Calculated properties

Compound & Symmetry & Method & Remark & E$_{form}$ [eV per atom] \\
\hline
VNbC$_2$ & #141 & r²SCAN & - & -0.57 \\
BaBi$_2$S$_6$ & #162 & GGA-PBEsol & - & -0.33 \\
Mg2Zn2STe2Se & Pm & GGA-PBEsol & - & -0.78 \\
Y4Au3Zn & P4/mmm & GGA-PBEsol & - & -0.75 \\
MoW$_2$B$_6$ & #166 & HSE & - & -0.13 \\
LaCo$_4$Al$_3$ & #166 & optB88-vdW & - & -0.37 \\
Y$_4$AsP$_2$Se & #10 & rVV10 & - & -1.71 \\
TaMo$_4$N$_5$ & #38 & r2SCAN+SOC & - & -0.59 \\
K$_4$CdBi$_2$ & #166 & PET-OMAD-S (machine-learned potential) & - & -0.35 \\
Hf$_4$Ta$_4$SiGe$_3$ & #38 & MACE-MPA-0 (machine-learned potential) & - & -0.57 \\
Ta2ZrN3 & Ima2 & HSE & doubtful: it includes the strain energy of another functional's geometry & -1.43 \\
Zr$_3$Ni$_2$Ga & #123 & HSE & - & -0.39 \\